Calculated properties

r2SCAN+rVV10 predicts that the reaction Ir(MeCp)(chd) → Ir(chd)* + MeCp* (Ir(MeCp)(chd) = (1,3-cyclohexadiene)(methylcyclopentadienyl)iridium) on bare Cu(111) slab (simulation cell cross-section 0.88 nm²) (remark: not checked against measurements) has an annealed-surface reaction energy, separated reactants to adsorbed products of -1.58 eV.
optB88-vdW//r2SCAN+rVV10 predicts that the reaction MoOCl4 → MoCl4* + O* on bare Ru(0001) slab (simulation cell cross-section 1.01 nm²) (remark: not checked against measurements) has an annealed-surface reaction energy, separated reactants to adsorbed products of -4.46 eV.
rev-vdW-DF2//r2SCAN+rVV10 predicts that the reaction C6H13S* + H2 → HexSH + H* at a full inhibitor layer of hexanethiol (bound by HexSH → C6H13S* + ½ H2; 5.6 per nm²) on bare TiN(100) (1.78 nm² cell) (remark: r2SCAN+rVV10 missed its lab check on layers' densities and losses) has an energy change of reaction from isolated reactants to adsorbed products of 1.15 eV, a reaction energy to the fully separated products, referenced to the separated reactants of 2.20 eV and an energy cost of desorbing the volatile by-product of 1.05 eV.
optB88-vdW//r2SCAN+rVV10 gives the reaction MoO2Br2 → MoO2Br* + Br* at a full inhibitor layer of butanethiol (bound by BuSH → C4H9S* + ½ H2; 6.1 per nm²) on bare W(110) slab (simulation cell cross-section 1.48 nm²) (remark: not checked against measurements; the inhibitors move aside, over an unknown barrier) an energy change of reaction from isolated reactants to adsorbed products of -0.30 eV.
optB88-vdW//r2SCAN+rVV10 predicts that the reaction Si3H8 → SiH(SiH3)2* + H* (opening one of the surface's Si-Ge bonds) on H-terminated Si0.5Ge0.5(100)-(2×1) (one H per dimer atom) (simulation cell cross-section 1.22 nm²) (remark: not checked against measurements; one random arrangement of the alloy) has an energy change of reaction from isolated reactants to adsorbed products of -0.59 eV.
r2SCAN+rVV10 gives the reaction [C2H3O2]* + HfCl4 → Cl* + [C2H3O2]HfCl3* at a full inhibitor layer of acetic acid (bound by AcOH → C2H3O2* + ½ H2; 5.2 per nm²) on bare TaN(100) (cubic, distorted) (simulation cell cross-section 1.54 nm²) (remark: not checked against measurements; in the adsorbed product the ligand only bridges to the surface; the ideal slab's distortion is peculiar to this cell) an energy change of reaction from isolated reactants to adsorbed products of -1.02 eV.
optB88-vdW//r2SCAN+rVV10 predicts that the reaction O-H* + Cu(dmap)2 → O-Cu(dmap)* + Hdmap (Cu(dmap)2 = bis(1-dimethylamino-2-propoxo)copper) on a-SiO2 (4.1 OH/nm²) (simulation cell cross-section 1.45 nm²) (remark: not checked against measurements; one patch of a glass that a learned potential made; the slab has a lower form) has an energy change of reaction from isolated reactants to adsorbed products of -1.97 eV, a reaction energy to the fully separated products, referenced to the separated reactants of -0.88 eV and an energy cost of desorbing the volatile by-product of 1.08 eV.
rev-vdW-DF2//r2SCAN+rVV10 gives the reaction Mo(C6H6)(C6H6·H)* + H2 → Mo(C6H6·H)(H2)* + C6H6 (with the co-reactant's H-H bond parted) on β-Si3N4(0001) with 6.0 OH and 6.0 NH per nm², carrying the product of O-H* + Mo(C6H6)2 → O-Mo(C6H6)(C6H6·H)* (simulation cell cross-section 1.50 nm²) (remark: not checked against measurements; the slab has a lower form) an energy change of reaction from isolated reactants to adsorbed products of 0.00 eV, a reaction energy to the fully separated products, referenced to the separated reactants of 0.31 eV and an energy cost of desorbing the volatile by-product of 0.31 eV.
RPBE//r2SCAN+rVV10 predicts that the reaction Ru(acac)2(CO)2 → Ru(acac)(CO)2* + acac* (Ru(acac)2(CO)2 = bis(acetylacetonato)dicarbonylruthenium) on bare Mo(110) slab (simulation cell cross-section 1.54 nm²) (remark: not checked against measurements; a structure isn't fully relaxed) has an energy change of reaction from isolated reactants to adsorbed products of -1.71 eV.
RPBE//r2SCAN+rVV10 gives the reaction Ru(acac)3 → C15H20O6Ru* + H* (by C-H scission; Ru(acac)3 = tris(acetylacetonato)ruthenium) on bare Co(0001) slab (simulation cell cross-section 1.47 nm²) (remark: not checked against measurements) an energy change of reaction from isolated reactants to adsorbed products of 2.65 eV.
HSE06-D3(BJ)//r2SCAN+rVV10 gives the reaction Hf(NMe2)4 → Hf(NMe2)3* + NMe2* (Hf(NMe2)4 = tetrakis(dimethylamido)hafnium) at a full inhibitor layer of butylphosphonic acid (bound by BuPO3H2 + OH* → PC4H10O3* + H2O; 3.4 per nm²), less one molecule per cell, on a-MoO3 with 4.1 OH/nm² (Mo native oxide model) (simulation cell cross-section 1.46 nm²) (remark: not checked against measurements; a structure isn't fully relaxed; its electronic state is in doubt; one patch of a glass that a learned potential made; other bonds change too; the reference layer relaxed to a lower form) an energy change of reaction from isolated reactants to adsorbed products of -1.95 eV.
HSE06-D3(BJ)//r2SCAN+rVV10 with a ωB97M-V cluster correction gives the reaction Si-H* + RuCp2 → Si-Ru(C5H5)* + CpH (RuCp2 = bis(cyclopentadienyl)ruthenium) on silicon (100)-(2×1) surface in which every dimer carries one NH2 group and one hydrogen atom (NH2 always on the same side of the row) (simulation cell cross-section 1.18 nm²) (remark: not checked against measurements) an energy change of reaction from isolated reactants to adsorbed products of 1.70 eV, a reaction energy to the fully separated products, referenced to the separated reactants of 1.78 eV and an energy cost of desorbing the volatile by-product of 0.07 eV.
rev-vdW-DF2//r2SCAN+rVV10 predicts that the reaction O-H* + Zr(NMe2)4 → O-Zr(NMe2)3* + HNMe2 (Zr(NMe2)4 = tetrakis(dimethylamido)zirconium) at a full inhibitor layer of butanethiol (bound by BuSH + OH* → C4H9S* + H2O; 3.0 per nm²), less one molecule per cell, on hydroxylated (-111) surface of monoclinic ZrO2, with 4.5 bridging OH groups per nm² (simulation cell cross-section 1.33 nm²) (remark: not checked against measurements; other bonds change too) has an energy change of reaction from isolated reactants to adsorbed products of -1.03 eV and a reaction energy to the fully separated products, referenced to the separated reactants of -0.53 eV.
r2SCAN+rVV10 predicts that the reaction Ge-H* + MoCl5 → Ge-Cl* + MoHCl4 on Ge(100)-(2×1), with one H on each dimer atom (1.28 nm² cell) (remark: not checked against measurements) has an energy change of reaction from isolated reactants to adsorbed products of -0.79 eV, a reaction energy to the fully separated products, referenced to the separated reactants of -0.03 eV and an energy cost of desorbing the volatile by-product of 0.76 eV.
rev-vdW-DF2//r2SCAN+rVV10 gives the reaction O-H* + MoO2Cl2 → O-MoO2Cl* + HCl at a full inhibitor layer of butanethiol (bound by BuSH + OH* → C4H9S* + H2O; 3.8 per nm²), less one molecule per cell, on OH-covered m-HfO2(-111) (terminal hydroxyls: 2.3 nm⁻², bridging hydroxyls: 2.3 nm⁻²) (simulation cell cross-section 1.31 nm²) (remark: not checked against measurements) a reaction energy to the fully separated products, referenced to the separated reactants of 0.10 eV.
r2SCAN+rVV10 predicts that the reaction Ru(chd)(CO)3 → RuC9H8O3* (in which its C bonds to the surface's O; Ru(chd)(CO)3 = tricarbonyl(1,3-cyclohexadiene)ruthenium) on disordered RuO2 layer on Ru(0001), with 3.8 OH per nm² (a model of ruthenium's native oxide) (1.57 nm² cell) (remark: not checked against measurements; one patch of a glass that a learned potential made) has an energy change of reaction from isolated reactants to adsorbed products of -1.63 eV.
HSE06-D3(BJ)//r2SCAN+rVV10 gives the reaction [C6H6N]* + HfCl4 → Cl* + [C6H6N]HfCl3 at a full inhibitor layer of aniline (bound by aniline + OH* → C6H6N* + H2O; 3.3 per nm²) on (0001)-oriented hexagonal La2O3 with a hydroxyl-terminated surface carrying 10.0 OH sites per nm² (simulation cell cross-section 1.20 nm²) (remark: not checked against measurements; other bonds change too; the slab has a lower form; the surface has many forms, and lower ones may exist) a reaction energy to the fully separated products, referenced to the separated reactants of 0.24 eV.
r2SCAN+rVV10 predicts that the reaction MoOCl4 → MoOCl3* + Cl* on bare Rh(111) slab (simulation cell cross-section 0.99 nm²) (remark: not checked against measurements; r2SCAN+rVV10's magnetism here may be an artefact) has an energy change of reaction from isolated reactants to adsorbed products of -4.51 eV.
r2SCAN+rVV10 gives the reaction Hf(NMe2)4 → Hf(NMe2)3* + NMe2* (Hf(NMe2)4 = tetrakis(dimethylamido)hafnium) at a full inhibitor layer of ethanol (bound by EtOH → C2H5O* + H*; 5.1 per nm²), less one molecule per cell, on pristine C54-TiSi2(001) (simulation cell cross-section 1.57 nm²) (remark: not checked against measurements; the slab has a lower form) an energy change of reaction from isolated reactants to adsorbed products of 0.38 eV.
optB88-vdW//r2SCAN+rVV10 gives the reaction Ru(tmm)(CO)3 → Ru(tmm)(CO)2* + CO* (Ru(tmm)(CO)3 = tricarbonyl(trimethylenemethane)ruthenium) at a full inhibitor layer of 3-hexyne (bound by hexyne → C6H9* + ½ H2; 3.0 per nm²) on bare Pt(111) slab (simulation cell cross-section 1.67 nm²) (remark: not checked against measurements; a surface atom is drawn up, over an unknown barrier; the inhibitors move aside, over an unknown barrier) an energy change of reaction from isolated reactants to adsorbed products of 1.12 eV.
ωB97M-V//r2SCAN+rVV10 gives the reaction Mo(cht)(CO)2* + H2 → MoH(CO)2(cht·H)* (with further changes of bonds) on amorphous Ta2O5 with an OH density of 4.7 nm⁻², functionalized through Mo(cht)(CO)3 → Mo(cht)(CO)2* + CO, cht = cycloheptatriene (simulation cell cross-section 1.27 nm²) (remark: not checked against measurements; one patch of a glass that a learned potential made; other bonds change too; the slab has a lower form) an energy change of reaction from isolated reactants to adsorbed products of 0.29 eV.
rev-vdW-DF2//r2SCAN+rVV10 gives the reaction O-H* + MoF6 → O-MoF5* + HF on hydroxylated rutile SnO2(110) (4.7 terminal and 4.7 bridging OH per nm²) (simulation cell cross-section 1.29 nm²) (remark: not checked against measurements; sensitive to the slab's thickness) a reaction energy from the separated reactants to the separated products, with the surface annealed of -0.24 eV.
RPBE//r2SCAN+rVV10 gives the reaction C4H9S* → C4H9* + S* at a full inhibitor layer of butanethiol (bound by BuSH → C4H9S* + H*; 2.5 per nm²) on clean (100)-oriented TiC surface (simulation cell cross-section 1.21 nm²) (remark: r2SCAN+rVV10 missed its lab check on layers' densities and losses; a product that is written as adsorbed lies loose; the products may lie far above their lowest places) a reaction energy ΔE, products in the adsorbed state of 0.66 eV.